Simulation summary

1. Mo2Nb3Si4V (Amm2): DFT-PBEsol density of electronic states g(E) within roughly 0.4 eV on either side of the Fermi level 0.686 states/eV per atom, E_mix (ref. Nb2MoSi2 and V2MoSi2, both P4/mbm) 12.61 meV atom⁻¹
2. Hf2Ti5N7 (R-3m), P substituting for N (site 4 of 4), 14.3% P: DFT-r2SCAN density of electronic states g(E) within roughly 0.4 eV on either side of the Fermi level 0.422 states/eV per atom
3. SrNi2Si2N (I4/mmm), neutral Ni vacancy, 30-atom cell: r2SCAN+rVV10 density of electronic states g(E) within roughly 0.4 eV on either side of the Fermi level 0.317 states/eV per atom
4. Au2CaGe2 (I4/mmm), neutral Ca_Au, 25-atom cell: DFT-PBEsol density of electronic states g(E) within roughly 0.4 eV on either side of the Fermi level 0.302 states/eV per atom
5. F2LiMn3S4 (P-3m1), Sn_Mn (next to 3 F and 3 S), 1 in 9: DFT-HSE06 density of electronic states g(E) within roughly 0.4 eV on either side of the Fermi level 0.129 states/eV per atom, electron spin polarization in an energy window around E_F 99.97 %, total spin moment m_s of the cell 33 μ_B, largest atomic spin magnetic moment 4.464 μ_B
6. Ir3LaPt2 (P6/mmm), Ba_La, 1 in 6: DFT-HSE06 density of electronic states g(E) within roughly 0.4 eV on either side of the Fermi level 0.562 states/eV per atom
7. Mg3AgIn12 (P4/mmm), neutral Mg vacancy (site 1 of 2), 32-atom cell: DFT-HSE06 density of electronic states g(E) within roughly 0.4 eV on either side of the Fermi level 0.389 states/eV per atom
8. Rh7V (Fm-3m), neutral Rh_V, 32-atom cell: DFT-r2SCAN density of electronic states g(E) within roughly 0.4 eV on either side of the Fermi level 1.120 states/eV per atom